Simulation summary

pristine p(2×2)-reconstructed Si0.5Ge0.5(100) slab with tilted dimers after Br adsorption at 9.8 per nm², in-plane supercell area: 1.23 nm2 by r2SCAN+rVV10 (remark: a rebuilt layer, which a real surface needn't reach; one random arrangement of the alloy) => broken backbonds per supercell 12
initially bare Si(111), with adatoms and rest atoms (2×2), after adsorbing 5.9 HBr per nm², 1.53 nm² cell by r2SCAN+rVV10 (remark: a rebuilt layer, which a real surface needn't reach) => broken backbonds per supercell 9
mixed H/F-terminated Ge(111), made from the one-H-per-top-Ge-atom surface by replacing 0.8 H per nm² with F, in-plane supercell area: 1.25 nm2 by r2SCAN+rVV10 => broken backbonds per supercell 0
amorphous Al2O3 with F (rearranged, 7.2 HF adsorbed per nm²), in-plane supercell area: 1.11 nm2 by r2SCAN+rVV10 (remark: a rebuilt layer, which a real surface needn't reach; one patch of a glass that a learned potential made) => broken backbonds per supercell 11
initially bare GaN(10-10), after replacing 2 N by 3 O at 2.0 places per nm², 0.99 nm² cell by r2SCAN+rVV10 => broken backbonds per supercell 0
H adsorbed on clean Co(0001), coverage 1.6 nm⁻², in-plane supercell area: 0.63 nm2 by r2SCAN+rVV10 => broken backbonds per supercell 0
F adsorbed on clean Ir(100), coverage 27.2 nm⁻², in-plane supercell area: 1.18 nm2 by r2SCAN+rVV10 (remark: a rebuilt layer, which a real surface needn't reach) => broken backbonds per supercell 26
bare ZrN(100) following bromine adsorption, 2.4 × 10¹⁴ cm⁻² Br added, in-plane supercell area: 0.84 nm2 by r2SCAN+rVV10 => broken backbonds per supercell 0